When Ba1 Br8 Th1 Tl2 (space group Pmmm, no. 47) is calculated with r2SCAN+rVV10, the energy above the convex hull is 70 meV/atom, the atomization energy per atom is 3.82 eV atom⁻¹, the ρ_calc is 5.55 g/cm³ and the formation energy per atom including spin-orbit coupling is -1.697 eV atom⁻¹.
We ran r2SCAN+rVV10 on At4 Ba4 Si1 (space group C2/m, no. 12) and found that its energy above the convex hull is 9 meV/atom, its ρ_calc is 5.42 g/cm³ and its formation energy per atom including spin-orbit coupling is -1.309 eV atom⁻¹.